Calculated properties

Ti₂Ta (space group P6/mmm, hexagonal) / r2SCAN+rVV10 / largest atomic moment 0.72 μB / magnetisation 0.00 T / size of the spin polarisation at Fermi level 0.00 % / lead of parallel spins over the best other order -30.2 meV per magnetic atom
NaPd₂Te₃ (space group R3m, rhombohedral) / r2SCAN meta-GGA / logarithmic mean energy of the phonons that couple 8.5 meV / London penetration depth without defects in r2SCAN 94 nm / coherence length without defects in r2SCAN 136 nm / spread of the superconducting gap over the Fermi surface in r2SCAN 64 % / product of λ and the phonons' mean square energy in r2SCAN 82 meV²
Al₂BiP (space group I4̄2d, tetragonal) / r2SCAN with spin-orbit coupling / overall share of the valence edge's spins on one axis in r2SCAN 50 % / spin splitting at the conduction edge in r2SCAN 0.000 meV / linear coefficient of the conduction edge's spin splitting in r2SCAN 0.01 eV Å / share of Rashba's pattern in the conduction edge's spins in r2SCAN 0.00 % / valley splitting of the valence edge in r2SCAN 0.000 meV
lanthanum(III) molybdate (space group C2/c, monoclinic) / AMSET (on r2SCAN's bands) / mobility of electrons in the photodiode 1.4 cm²/(V s) / mobility of holes in the photodiode 0.8 cm²/(V s)